amorphous In-Ga-O with In:Ga = 1:5, O atom (bonded to 3 Ga; 2.98 Å from the defect) at interstitial H (charge -1; as a hydroxyl; nearest metals Ga at 2.2 Å, Ga at 2.4 Å, In at 2.7 Å, In at 3.0 Å and Ga at 3.2 Å) by r2SCAN meta-GGA (remark: not checked against measurements; a learned potential made the glass; metals trap two of the electrons, and in HSE06 such forms are almost never as stable as charge +1; includes a lasting rearrangement of the glass; without the cell's charged background, about 0.2 eV higher per unit of positive charge; with the core hole its sign may differ) => initial-state O 1s binding-energy shift (relative to its element's mean in the defect-free film) -0.20 eV, initial-state O 1s binding-energy shift (relative to the same atom without the defect) 0.15 eV
a-InGaZnO (In:Ga:Zn = 5:1:6), O atom (bonded to 4 Zn; 3.32 Å from the defect) at an O vacancy (charge 0; the missing O was bonded to 1 In and 3 Zn; nearest metals In at 1.8 Å, Zn at 1.9 Å, Zn at 2.1 Å, Zn at 2.7 Å and Zn at 3.7 Å) by r2SCAN meta-GGA (remark: not checked against measurements; a learned potential made the glass; with the core hole its sign may differ) => initial-state O 1s binding-energy shift (relative to its element's mean in the defect-free film) 0.22 eV, initial-state O 1s binding-energy shift (relative to the same atom without the defect) 0.14 eV